Compound, Symmetry, Functional, Formation energy from the elements [eV/atom], observed
ReMo2Si6, I4/mmm, DFT-r2SCAN, -0.4, -
Mo4Cs5SbO16, P-1, DFT-r2SCAN, -2.2, -
AuTi4B7, P-3m1, DFT-r2SCAN, -1.0, -
Nd2Ni2Sn, Immm, DFT-PBEsol, -0.5, -
BeSnN2, Pna21, DFT-r2SCAN, -0.5, -
TiSeS, Pnma, DFT-PBEsol, -1.2, -
Rb2VP2O8, P-1, r2SCAN+U, -2.5, -
Cd2GeSiP4, I-4, DFT-HSE06, -0.2, -
BiY3S6, P21/m, DFT-HSE06, -1.8, -
Ba4Ge3O10, P2/c, DFT-r2SCAN, -2.5, -
Ca2TlLiO4, I4/mmm, r2SCAN+rVV10, -2.3, -
Bi5Ni4Sc4Y2K3Se2, R3m, r2SCAN+rVV10, -0.9, -
MoTe5O18, P21, r2SCAN+rVV10, -1.2, -
Cu2ZnHfTe4, I-4, DFT-r2SCAN, -0.4, -
Au4BaK2, Immm, DFT-r2SCAN, -0.5, -
K2Y4C6Te5, P-3m1, r2SCAN+rVV10, -1.0, -
AgCsTeS3, P21/c, r2SCAN+rVV10, -0.5, -
GaZn4TlLi2S8, P-42m, r2SCAN+rVV10, -1.0, -
CdLa3P3Te, R3m, DFT-r2SCAN, -1.5, -
Mg4BaSi2, P42/mnm, DFT-r2SCAN, -0.2, -
RhCoGe2, P21, DFT-r2SCAN, -0.2, -
MoO2, I4/m, DFT-r2SCAN, -2.0, MoO2 (P21/c): formation enthalpy -139.5 kcal/mol (298 K)
BeNiNb4Ta4Si2, P4, DFT-r2SCAN, -0.5, -
Al16Ga7In8AgO48, P1, DFT-HSE06, -2.3, -
ScBiLaKO6, Pc, DFT-r2SCAN, -2.5, -
EuMg3B8F32, C2/m, r2SCAN+rVV10, -3.3, -
Sn3Al6ScY3Ca3O24, R-3c, r2SCAN+rVV10, -3.2, -
Ti3Nd2O9, P-3c1, DFT-r2SCAN, -3.5, -
NaTa7Nb2W4Se2, P4/mmm, DFT-r2SCAN, -0.3, -
Li3B3Te2O12, Ia-3d, DFT-r2SCAN, -1.9, -
Ca3Cd2O5, C2/m, r2SCAN+rVV10, -2.5, -
WTiC2, R-3m, DFT-r2SCAN, -0.5, -